Calculated properties

When intermetallic La2Rh4GaSn3 (space group P-4m2) is calculated with MGGAC, the density of electronic states g(E) within roughly 0.4 eV on either side of the Fermi level is 0.671 states/eV per atom.
When Cu2GeS2Se (space group Imm2) is calculated with LDA, the density of electronic states g(E) within roughly 0.4 eV on either side of the Fermi level is 0.107 states/eV per atom.
We ran HSE06 on cobalt nickel silicide (Co2Ni3Si10) (space group I4/mmm) and found that its density of electronic states g(E) within roughly 0.4 eV on either side of the Fermi level is 0.126 states/eV per atom.
We ran r2SCAN on Sc_Ni in intermetallic Ni2In3 (space group P-3m1) (5.56% Sc substitution) and found that its density of electronic states g(E) within roughly 0.4 eV on either side of the Fermi level is 0.337 states/eV per atom.